Calculated properties

Within r²SCAN+D4, copper(II) chloride [P21/c] is found to have a total magnetic moment per atom of 0.00 Bohr magnetons per atom.

the manganese tantalum oxide Mn4Ta2O9 [Cc] was studied in DFT-r2SCAN, where its total magnetic moment per atom equals 0.00 Bohr magnetons per atom.

Within DFT-r2SCAN, GdLuGe [Pnma] is found to have a total magnetic moment per atom of 2.97 Bohr magnetons per atom.

Within DFT-r2SCAN, orthorhombic NiGe [Pnma] is found to have a total magnetic moment per atom of 0.00 Bohr magnetons per atom.

Within r²SCAN+U, the iron oxide Fe11O16 [P2/m] is found to have a total magnetic moment per atom of 0.52 Bohr magnetons per atom.

Within DFT-r2SCAN, the lithium osmium oxide Li2OsO4 [P-421m] is found to have a total magnetic moment per atom of 0.00 Bohr magnetons per atom.

KDyS2O8 [P-3m1] was studied in DFT-r2SCAN (remark: 4f moments left out), where its total magnetic moment per atom equals 0.00 Bohr magnetons per atom.

Within DFT-PBE, TiSi2C3 [R3m] is found to have a total magnetic moment per atom of 0.00 Bohr magnetons per atom.